DFT results

Pt-site Cu (4-fold site) in orthorhombic MnPt3Si4Sr2 (space group C222, orthorhombic) (1 in every 9 substituted) was studied in r²SCAN, where its lattice parameter a equals 6.036 Å, its cell parameter along the b axis equals 6.037 Å, its c-axis length equals 10.12 Å, its average distance from the dopant site to its 4 nearest neighbors equals 2.512 Å and its lattice volume change on a per-atom basis equals -0.041 %.

Within GGA-PBEsol, tetragonal Ir4NiW5(110) surface (space group P4/mmm, tetragonal) (d_slab = 7.7 Å) is found to have an average DOS within approximately ±0.2 eV of the Fermi level of 0.856 states/eV per atom.

Within GGA-PBEsol, the (11-20) surface of Y2Ni2Te (space group P-6m2) (8.0 Å film) is found to have a work function of 3.71 eV.

Within r2SCAN+D3(BJ)-ATM, the (10-11) surface of AlB2-type VB2 (space group P6/mmm) (15.6 Å film) is found to have a surface energy of 2.46 J/m².

V4Ni3 (space group P6/mmm) was studied in r2SCAN+rVV10, where its average DOS within approximately ±0.4 eV of the Fermi level equals 1.017 states/eV per atom.

Within r²SCAN, the (101) surface of CuGa2Te4 (space group I-42m) (10.3 Å film) is found to have an average DOS within approximately ±0.2 eV of the Fermi level of 0.650 states/eV per atom.

rutile tungsten dioxide was studied in TASK (remark: doubtful), where its average DOS within approximately ±0.2 eV of the Fermi level equals 0.245 states/eV per atom.

Within HSE, Pd-site Zn (8-fold site) in hexagonal BaPd5 (space group P6/mmm, hexagonal) (1 in every 30 substituted) is found to have an average DOS within approximately ±0.4 eV of the Fermi level of 0.587 states/eV per atom.

Within GAM, Si-site Ga in tetragonal CoGe2Si2W (space group P4/mmm, tetragonal) (25% Ga doping) is found to have an average DOS within approximately ±0.4 eV of the Fermi level of 0.283 states/eV per atom.

Within SOGGA11, a neutral vacant Ir site in tetragonal CoIrW2 (space group P4/mmm, tetragonal) (relative to the pure elements, supercell of 32 atoms) (remark: doubtful: it includes the strain energy of another functional's geometry) is found to have a formation energy of 3.19 eV.

Within rVV10, a sheet of YSiTe3 (space group P-31m) (2 layers) is found to have an E_vac − E_VBM of 5.65 eV.

A neutral O vacancy (next to 2 Ta) in Pb2FeTaO6 (space group Amm2) (30-atom cell) was studied in r2SCAN+rVV10 (remark: not the ground state), where its calculated gap between the highest occupied and lowest unoccupied levels equals 0.149 eV.

Within HSE, tetragonal Ag4LaMg5 (space group P4/mmm, tetragonal) is found to have a calculated band-gap energy of 0.00 eV.

trigonal AuBiInNi3(11-20) surface (space group P3m1, trigonal) (d_slab = 6.6 Å) was studied in AM05, where its work function equals 4.22 eV.

Within GGA-PBEsol, rhombohedral AuBiSn2 (space group R3m, rhombohedral) is found to have an average DOS within approximately ±0.2 eV of the Fermi level of 0.570 states/eV per atom and an average band velocity magnitude at E_F of 8.344 10⁵ m/s.

Within HSE, tetragonal MgPt2Ti2(101) surface (space group P4/mbm, tetragonal) (d_slab = 9.6 Å) (remark: doubtful: it includes the strain energy of another functional's geometry) is found to have a surface energy of 1.84 J/m².